First-principles data

Formula & Symmetry & Case & Functional & Remark & Result \\
\hline
the gas-phase reaction BCl2(acac) → BCl(acac) + Cl & - & acac: acetylacetonato & ωB97M(2)//PBE0-D3(BJ) & not checked against measurements & ΔH$_{diss}$(298 K) of the bond 330.5 kJ/mol \\
amorphous SiO$_2$ with 4.1 OH per 100 Å² of surface & - & full inhibitor layer of p-toluidine (bound by toluidine + OH* → C7H8N* + H2O), lateral cell area 1.45 nm², 3.4 molecules per square nanometre & r²SCAN+rVV10 & one patch of a glass that a learned potential made; the full layer is unfavourable at 200 °C and 100 Pa; the slab has a lower form; this layer may not form & vacuum-aligned highest occupied level of the slab -4.84 eV; LUMO energy of the slab relative to the vacuum level -1.20 eV \\
aqueous cleavage of the Ge-H bond of GeH(GeH3)2-H (a cluster model of germanium) by HO2⁻ (keeping its O-O bond) & - & 1 M etchant, +3 explicit H2O, direct reaction, no adduct formed & LC-ωPBE-D3(BJ)/SMD//B3LYP-D4 & this method missed its lab check & Gibbs free energy of the reactant complex relative to the separated reactants at 25 °C 15.5 kJ/mol; ΔG(separated reactants → TS) at 25 °C for Ge–H rupture accompanied by Ge–O formation and H transfer 136.8 kJ/mol; Gibbs free energy of the product complex relative to the separated reactants at 25 °C 24.0 kJ/mol \\
diamond-cubic Ge & Fd-3m & Ru on Ge's site, with the pure elements as reservoirs & r²SCAN with HSE06 band edges & an unsure finite-size correction; not checked against measurements & defect formation energy with E$_F$ halfway between the VBM and CBM 1.18 eV; favored charge state for the Fermi level at the gap center 0.00 e \\
the reaction PH2* → PH* + H* on Co(0001) & - & - & RPBE//rev-vdW-DF2 & the saddle is mainly another motion than the bond's breaking & E$_a$ from the adsorbed reactant 0.08 eV \\
gas-phase reaction MoO2Br2 + SiH3OH → MoO(OSiH3)(OH)Br2 & - & second reactant: a molecular model of a lone silanol, in its smallest model; surface modeled: silica & transition-state theory with Eckart tunneling on PBE0-D3(BJ)//ωB97X-D3(BJ) & not checked against measurements & log10 of the high-pressure-limit rate constant (cm³ molecule⁻¹ s⁻¹) at 100 °C -22.6; log10 of the high-pressure-limit rate constant (cm³ molecule⁻¹ s⁻¹) at 200 °C -21.2; log10 of the high-pressure-limit rate constant (cm³ molecule⁻¹ s⁻¹) at 300 °C -20.1; log10 of the high-pressure-limit rate constant (cm³ molecule⁻¹ s⁻¹) at 400 °C -19.3 \\
orthorhombic CaRhSn$_2$ intermetallic & Cmcm, #63 & r²SCAN geometry, a < c < b setting & HSE06 + Boltzmann transport with a constant relaxation time & the same calculation in r2SCAN missed its lab check on Hall coefficients for a constant mean free path; a component's sign depends on the scattering that is assumed & ordinary R$_H$ at 295 K (H ∥ a, low-field limit, negative if electron-like) 2.87 ×10⁻¹⁰ m³/C; weak-field ordinary Hall coefficient at 295 K with the magnetic field along the b axis 5.35 ×10⁻¹⁰ m³/C; ordinary weak-field Hall coefficient at 295 K with the field along the c axis (negative for electron-like carriers) 3.69 ×10⁻¹⁰ m³/C; directionally averaged low-field Hall coefficient R$_0$ at T = 295 K 3.97 ×10⁻¹⁰ m³/C \\
bare Ru(0001) & - & ordered monolayer of the phosphonic acid C2H7O3P (R-PO(OH)2 → RPO3H* + ½ H2, R = ethyl), 3.97 molecules per nm², 1 per cell & optB88-vdW on rev-vdW-DF2 geometries & not checked against measurements; noisy by about 0.05 eV & WF of the uncoated surface 5.32 eV \\
H-passivated Si(001)-(2×1) & - & reaction PH3(g) + H* → PH2* + H2(g) (exchange with a surface group; the two bonds swap partners) at a surface Ge atom next to Ge, periodic surface cell, 2.36 nm² & RPBE//r²SCAN+rVV10 & not checked against measurements & ΔE$_{ads}$ before reaction (negative if bound) 0.21 eV; reaction energy from separated reactants to separated products -0.11 eV; energy of reaction from isolated reactants to adsorbed products, before any product desorbs -0.10 eV; E$_{des}$ (product) 0.00 eV \\
polar orthorhombic (Pca21) ZrO2 with Ti on 12.5% of the cation sites & - & (111) film at +2% biaxial strain, one quasi-random Zr28Ti4O64 cell & r²SCAN+rVV10 & not checked against measurements; the polar phase is strongly distorted & a-axis lattice parameter 5.336 Å; lattice constant b 5.049 Å; cell parameter c 5.083 Å \\
gaseous V(SiMe3)Cl3 & - & - & PBE0-D3(BJ) & - & interatomic distance between the central vanadium atom and the silicon atom of the ligand 2.497 Å; smallest V-Cl interatomic distance, central atom to ligand 2.131 Å; longest center-to-ligand V-Cl distance 2.151 Å; IAO net atomic charge on the central vanadium atom 1.00 e; QTAIM charge on the central V 1.43 e \\
second transition state in the aqueous cleavage of the Si-O bond of SiH3-OSiH3 (a cluster model of hydrogen silsesquioxane) by acid hydrolysis with H3O⁺ & - & 3 further explicit waters, etchant at 1 mol/L, associative path; at this point: H transfer & ωB97M-V/SMD//B3LYP-D4 & - & Si–O(leaving group) Wiberg bond index 0.45; IAO net charge q(Si) of the central atom 0.97 e; leaving O atom charge (IAO) -0.91 e \\
amorphous phase of In-Ga-Zn-O with 2:3:1 cation stoichiometry & - & O atom (neighbours Ga at 1.86 Å (which has 4 O), In at 2.13 Å (6 O), In at 2.18 Å (5 O); 3.17 Å from the defect) at an O vacancy (charge +1; the missing O was bonded to 1 In, 2 Ga and 1 Zn; nearest metals Ga at 1.8 Å, Ga at 2.3 Å, In at 2.3 Å, Zn at 2.8 Å and Ga at 3.4 Å) & r²SCAN & not checked against measurements; a learned potential made the glass; this form is never the stable one in HSE06 & ¹⁷O a$_{iso}$ -25.8 MHz; principal value of A(¹⁷O) with the smallest magnitude -16.1 MHz; ¹⁷O hyperfine principal value (intermediate in magnitude) -16.1 MHz; ¹⁷O hyperfine coupling A$_{zz}$ (largest-magnitude principal value) -45.4 MHz \\
cubic Y$_2$O$_3$ & - & Nb atom occupying an Y lattice site ($\mathrm{Nb_{Y}}$), 8a site, 6-fold coordinated by O, average neighbour distance 2.28 Å, with elemental reservoirs & r²SCAN with HSE06 band edges & not checked against measurements & defect formation energy with E$_F$ halfway between the VBM and CBM 1.90 eV; favored charge state for the Fermi level at the gap center 2 e \\
single Al_Si defect 4.1 Å beneath the Si-terminated NbSi$_2$(10$\bar{1}$2) surface & - & - & rev-vdW-DF2 & this method missed its lab check on pure metals & E$_f$(Al_Si) with respect to solid Al and Si 0.35 eV \\
SiH3(NMe2) adsorbed on β-Si3N4(0001) with 6.0 NH2 and 6.0 NH per nm² & - & molecular adsorbate, areal density 0.67 nm⁻² & r²SCAN+rVV10 & not checked against measurements & adsorption energy, defined as E(adsorbate/surface) − E(surface) − E(free adsorbate) -0.40 eV \\
TiO$_2$(001) (anatase, hydroxylated, terminal OH at 4.7 nm⁻²) & - & C atom (in C9H21O6Ti; bonded to 2 O and 2 C) of the adsorbed product of the step O-Ti(OiPr)3* + O3 → O-Ti(OiPr)2(OCMe2-OOOH)* (earlier: Ti(OiPr)4 binds at O-H and loses OiPr as iPrOH), coverage 0.78 × 10¹⁴ cm⁻² & HSE06 ΔSCF on r²SCAN+rVV10 geometries & its lab check passed, but had no case like this; the real surface's full reconstruction is left out; the product may have lower forms & BE(C 1s) relative to E$_{vac}$ of the surface prior to adsorption (single-line experimental calibration) 293.30 eV \\
sublimation 1/2 Zr2(C6H18N4Si)2(NMe2)4(s) → ZrC10H30N6Si(g) (C6H18N4Si has SMILES CN(C)[Si]([N-2])(N(C)C)N(C)C) & - & molecular solid, space group: C2/c, formula units per primitive cell: 2 & rev-vdW-DF2 & this method missed its lab check on differences between like compounds; this functional's sublimation energies depend on the pseudopotentials & static sublimation energy without vibrational contributions 280.1 kJ/mol; enthalpy change on sublimation at 298 K 276.6 kJ/mol \\
reaction Ru(Me-amd)2(CO)2(g) + 1/2 Si2H6(g) → RuSi(s) + 2 CH3NCCH2(g) + 2 HCN(g) + 2 CO(g) + 9/2 H2(g) & - & Me-amd: N,N'-dimethylacetamidinate & ωB97M-V with measured sublimation enthalpies and rev-vdW-DF2's formation energy of the solid & this method missed its lab check & change in enthalpy on reaction, ΔH, at 298 K 5.37 eV \\
zinc-blende GaAs & F$\bar{4}$3m, #216 & Mg atom occupying a Ga lattice site ($\mathrm{Mg_{Ga}}$), N$_{defect}$ = 1e20 cm^-3, charge state -1, free-carrier scattering omitted & PBEsol (partly with r²SCAN force constants) + T-matrix and Boltzmann transport & the same calculation in r2SCAN missed its lab check on dopants that give free carriers; the defect's scattering is probably a little low & defect contribution to the mean phonon scattering rate at 0.5 THz 0.036 ns⁻¹; defect contribution to the mean phonon scattering rate at 1 THz 0.74 ns⁻¹; defect contribution to the mean phonon scattering rate at 1.5 THz 9.5 ns⁻¹; defect contribution to the mean phonon scattering rate at 2 THz 38 ns⁻¹; defect contribution to the mean phonon scattering rate at 3 THz 24 ns⁻¹; defect contribution to the mean phonon scattering rate at 4 THz 6.1 ns⁻¹ \\
isolated neutral H–Br atom pair & - & lowest potential curve found, separated-atom asymptote set to zero & scalar-relativistic LDA & not checked against measurements & interaction energy ΔE$_{int}$ at 0.25 Å 447.8 eV; interaction energy ΔE$_{int}$ at 0.3 Å 295.1 eV; interaction energy ΔE$_{int}$ at 0.35 Å 205.3 eV; interaction energy ΔE$_{int}$ at 0.4 Å 148.6 eV; interaction energy ΔE$_{int}$ at 0.45 Å 110.3 eV; interaction energy ΔE$_{int}$ at 0.5 Å 82.93 eV \\
bixbyite In2O3 & Ia-3 & interstitial O, net spin 0 μB at charge +2 and 1 μB at charge +1, in a metastable form at charge +2 & r²SCAN & one charge would lose its carrier to a band & ΔQ (+2/+1) 6.03 amu^½ Å; max. atomic displacement, +2/+1 0.95 Å \\
monoclinic (P21/c) Hf0.5Zr0.5O2 with Sc on 6.25% of the cation sites and F on 3.12% of the anion sites & - & stress-free, one quasi-random Hf15Zr15Sc2O62F2 cell & r²SCAN+rVV10 & not checked against measurements & total energy relative to the ferroelectric orthorhombic phase (Pca21) -37.0 meV per formula unit \\
isolated neutral Br–Nb atom pair & - & screened-to-unscreened ratio of the internuclear potential, for the lowest state found & scalar-relativistic r²SCAN & not checked against measurements & ratio of the interatomic potential to the unscreened nuclear Coulomb repulsion at 0.7 Å 0.0233; ratio of the interatomic potential to the unscreened nuclear Coulomb repulsion at 0.8 Å 0.0166; ratio of the interatomic potential to the unscreened nuclear Coulomb repulsion at 0.9 Å 0.0121; ratio of the interatomic potential to the unscreened nuclear Coulomb repulsion at 1 Å 0.00876; ratio of the interatomic potential to the unscreened nuclear Coulomb repulsion at 1.1 Å 0.00635; ratio of the interatomic potential to the unscreened nuclear Coulomb repulsion at 1.2 Å 0.00458 \\
amorphous phase of In-Ga-Zn-O with 4:2:3 cation stoichiometry & - & Ga atom (bonded to 5 O; to 4 O without the defect; 3.06 Å from the defect) at an O vacancy holding two H (charge +2; as one H on metal and a hydroxyl; the missing O was bonded to 3 In and 1 Zn; nearest metals In at 2.0 Å, Zn at 2.1 Å, In at 2.3 Å, In at 2.7 Å and Ga at 3.1 Å) & r²SCAN & such values missed their lab check; a learned potential made the glass & ⁷¹Ga QCC (C_Q) 18.0 MHz; EFG asymmetry parameter η 0.67 \\
α-Al$_2$O$_3$ & R$\bar{3}$c, #167 & Si–H defect pair ($\mathrm{Si_{Al}}$–$\mathrm{H_{i}}$), charge 0, C1 symmetry, local vibrational mode: the highest of 3, mainly a stretch of Si-H & r²SCAN & the structure may be metastable in r2SCAN & harmonic frequency shift on replacing the defect's hydrogen with deuterium -778.8 cm⁻¹; ratio of harmonic wavenumbers before and after replacing the H atom in the defect with deuterium 1.391; isotopic shift Δν in the harmonic approximation (³⁰Si relative to ²⁸Si at the Si atom of the defect) -2.7 cm⁻¹ \\
CHNH* -> HCN* + H* on δ-Ni$_2$Si(100) with Ni termination, in the b < a < c setting & - & - & harmonic transition-state theory on rev-vdW-DF2 & this method missed its lab check on barriers & base-10 logarithm of the forward reaction rate constant in s⁻¹ at 200 °C 0.4; base-10 logarithm of the forward reaction rate constant in s⁻¹ at 300 °C 2.7; base-10 logarithm of the forward reaction rate constant in s⁻¹ at 400 °C 4.3; lg(k$_{rev}$/s⁻¹) at 300 °C, site-normalised, unit coverages 4.3 \\
3-layer MoS$_2$ nanosheet with AbA BaB AbA interlayer registry & - & stacking listed bottom to top, anions in uppercase & rev-vdW-DF2 & not checked against measurements & calculated band-gap energy 1.07 eV \\
gas-phase dissociative electron attachment e⁻ + SbEt → Sb + C2H5⁻ & - & - & PBE0-D3(BJ)//ωB97X-D3(BJ) & not checked against measurements & E$_{th}$ (thermochemical, 0 K) 2.32 eV \\
[Ge(OH)$_6$]²⁻(aq) + H$_4$SiO$_4$(aq) ⇌ [Ge(H$_2$SiO$_4$)(OH)$_4$]²⁻(aq) + 2 H$_2$O & - & ligand, in any protonation state: silicate & ωB97M-V/SMD//B3LYP-D4 with no outer waters & not checked against measurements, and ωB97M-V/SMD's mean absolute error on binding constants is 8.1 log units & log10(K$_{eq}$) at T = 25 °C 6.4; standard Gibbs free energy of reaction at 25 °C -36.5 kJ/mol \\
gas-phase dissociation Si(OH)(OtBu)2 → Si(OtBu)2 + OH & - & - & r²SCAN-D4//ωB97X-D3(BJ) & not checked against measurements & bond cleavage energy at 0 K 3.64 eV \\
TiN(111) with 1 ML NH on the next N sites and adsorbed RuO$_4$ & - & molecular adsorbate, areal density 1.08 nm⁻² & rev-vdW-DF2 & an idealized termination; a bond of the surface opens & closest bonding distance of adsorbate O to surface Ti 1.94 Å \\